Q: What does TASK give for ZrO2 (space group P42/nmc) (+2.25% shear strain between [100] and [001]) (remark: doubtful)?
A: The orientationally averaged effective hole mass (harmonic average) is 1.529 m₀.

Q: What does r2SCAN meta-GGA give for Li2SnTe3 (space group Cm) (Cm order)?
A: The orientationally averaged effective hole mass (harmonic average) is 0.522 m₀ and the energy relative to the ordered Imm2 structure is 80.00 meV/atom.